{"compound": "second transition state of Si-Si bond rupture in SiF₃-SiH₂F, modelling silicon, by F⁻(aq)", "system": "3 further explicit waters, etchant at 1 mol/L, associative path; at this point: Si-O forms", "method": "ωB97M-V/SMD//B3LYP-D4", "Si-Si Wiberg bond order (bond to the leaving group)": 0.85, "intrinsic atomic orbital charge on the central Si [e]": 1.65, "intrinsic atomic orbital charge on the leaving Si [e]": 0.78, "Si-O Wiberg bond order (forming bond)": 0.15}
{"compound": "first transition state in the aqueous cleavage of the Si-Si bond of SiF2-Si on an edge of a ten-atom cage cut from silicon and capped with H, as on a (100) face (a cluster model of silicon) by water (helped by H3PO4)", "system": "3 further explicit waters, etchant at 1 mol/L, associative path; at this point: Si-O forms and 2 H transfers", "method": "ωB97M-V/SMD//B3LYP-D4", "Si-Si Wiberg bond order (bond to the leaving group)": 0.91, "intrinsic atomic orbital charge on the central Si [e]": 1.19, "intrinsic atomic orbital charge on the leaving Si [e]": -0.03, "Si-O Wiberg bond order (forming bond)": 0.42}
{"compound": "third transition state in the aqueous cleavage of the Si-Si bond of SiH2(NH2)-SiH3 (a cluster model of silicon-rich nitride) by HF", "system": "3 further explicit waters, etchant at 1 mol/L, associative path; at this point: Si-Si breaks", "method": "ωB97M-V/SMD//B3LYP-D4", "Si-Si Wiberg bond order (bond to the leaving group)": 0.21, "intrinsic atomic orbital charge on the central Si [e]": 1.31, "intrinsic atomic orbital charge on the leaving Si [e]": -0.25}
{"compound": "transition state in the aqueous oxidation of the Si-Si bond of Si(OH)-Si at a corner of a ten-atom cage cut from silicon and capped with H, as on a (111) face (a cluster model of silicon) by ClO⁻", "system": "3 further explicit waters, etchant at 1 mol/L, one-step oxidation; at this point: 2 Si-O bonds form, Si-Si breaks and O-Cl breaks", "method": "ωB97M-V/SMD//B3LYP-D4", "Si-Si Wiberg bond order (bond to the leaving group)": 0.92, "intrinsic atomic orbital charge on the central Si [e]": 0.66, "intrinsic atomic orbital charge on the leaving Si [e]": 0.17, "Si-O Wiberg bond order (forming bond)": 0.20}
{"compound": "third transition state in the aqueous cleavage of the Si-Si bond of SiF-Si at a corner of a ten-atom cage cut from silicon and capped with H, as on a (111) face (a cluster model of silicon) by HF2⁻ with NH4⁺", "system": "3 further explicit waters, etchant at 1 mol/L, its parts already together, associative path; at this point: 2 H transfers", "method": "ωB97M-V/SMD//B3LYP-D4", "Si-Si Wiberg bond order (bond to the leaving group)": 0.03, "intrinsic atomic orbital charge on the central Si [e]": 1.15, "intrinsic atomic orbital charge on the leaving Si [e]": -0.06}
{"compound": "Si(SiH₃)F₂-SiH₃ (Si cluster model), second transition state of Si-Si bond cleavage by OH⁻ in aqueous solution", "system": "no further explicit waters, etchant at 1 mol/L, associative path; at this point: Si-Si breaks", "method": "ωB97M-V/SMD//B3LYP-D4", "Si-Si Wiberg bond order (bond to the leaving group)": 0.15, "intrinsic atomic orbital charge on the central Si [e]": 1.58, "intrinsic atomic orbital charge on the leaving Si [e]": -0.28}
{"compound": "second transition state of Si-Si bond rupture in Si(OH)₃-Si(SiH₃)₃, modelling silicon, by F⁻(aq)", "system": "3 further explicit waters, etchant at 1 mol/L, associative path; at this point: Si-Si breaks", "method": "ωB97M-V/SMD//B3LYP-D4", "remark": "the vibrations don't confirm a saddle", "Si-Si Wiberg bond order (bond to the leaving group)": 0.31, "intrinsic atomic orbital charge on the central Si [e]": 1.87, "intrinsic atomic orbital charge on the leaving Si [e]": -0.53}
{"compound": "intermediate in the aqueous oxidation of the Si-Si bond of Si(SiH₃)(OH)₂-SiH₃ (a cluster model of silicon) by HO₂⁻", "system": "6 further explicit waters, etchant at 1 mol/L, multistep oxidation; at this point: adduct", "method": "ωB97M-V/SMD//B3LYP-D4", "Si-Si Wiberg bond order (bond to the leaving group)": 0.83, "intrinsic atomic orbital charge on the central Si [e]": 1.19, "intrinsic atomic orbital charge on the leaving Si [e]": 0.26}
{"compound": "second transition state in the aqueous cleavage of the Si-Si bond of SiH2(OH)-SiH3 (a cluster model of silicon) by OH⁻ with N(CH3)4⁺", "system": "3 further explicit waters, etchant at 1 mol/L, its parts already together, associative path; at this point: Si-Si breaks", "method": "ωB97M-V/SMD//B3LYP-D4", "Si-Si Wiberg bond order (bond to the leaving group)": 0.33, "intrinsic atomic orbital charge on the central Si [e]": 1.26, "intrinsic atomic orbital charge on the leaving Si [e]": -0.22}